Calculated properties

[WC] ScPdSn in P63mc (remark: doubtful): mean density of states in a window of roughly ±0.2 eV centred on EF = 0.814 states/eV per atom
[HSE06] Hf-Ta-W compound HfTa2W3 in Amm2, using the TiTa2W3 cell parameters: mean density of states in a window of roughly ±0.2 eV centred on EF = 0.687 states/eV per atom
[OFR2] VSi (vanadium silicide) in P213: mean density of states in a window of roughly ±0.2 eV centred on EF = 0.479 states/eV per atom
[LDA+SOC] Zr-Ga-Al compound ZrGaAl2 in I4/mmm: mean density of states in a window of roughly ±0.2 eV centred on EF = 0.312 states/eV per atom, average electron speed at the Fermi level = 6.623 10⁵ m/s
[TPSS] WMo in Cmmm: mean density of states in a window of roughly ±0.2 eV centred on EF = 0.534 states/eV per atom, average electron speed at the Fermi level = 7.686 10⁵ m/s
[HSE06] Ni6InSb (nickel indium antimonide) in P-6m2: mean density of states in a window of roughly ±0.2 eV centred on EF = 0.348 states/eV per atom
[PBEsol] TaNb3Mo4 in Pmm2: mean density of states in a window of roughly ±0.2 eV centred on EF = 1.000 states/eV per atom, Voigt–Reuss–Hill shear modulus = 37.58 GPa, Young's modulus E in the Hill approximation = 106.8 GPa, polycrystalline Poisson's ratio ν (Hill average) = 0.422, polycrystalline longitudinal sound velocity = 5.136 km s⁻¹, isotropic aggregate VS = 1.891 km s⁻¹
[TASK] InB3AsSb3 in P3m1: mean density of states in a window of roughly ±0.2 eV centred on EF = 0.224 states/eV per atom